Q: What does DFT-LDA give for PtAu (No. 166)?
A: The ΔH$_{f}$ is 0.03 eV atom⁻¹.

Task: estimate the TPSS result for VHf$_{2}$NbO$_{8}$ (No. 82) (remark: doubtful: it includes the strain energy of another functional's geometry).
Answer: ΔH$_{f}$ -2.96 eV atom⁻¹

Task: estimate the SevenNet-l3i5 (machine-learned potential) result for PbCd$_{4}$Te$_{5}$ (No. 12).
Answer: ΔH$_{f}$ -0.32 eV atom⁻¹

Q: What does MACE-MPA-0 (machine-learned potential) give for Li4GeO4 (P-1)?
A: The ΔH$_{f}$ is -2.09 eV atom⁻¹.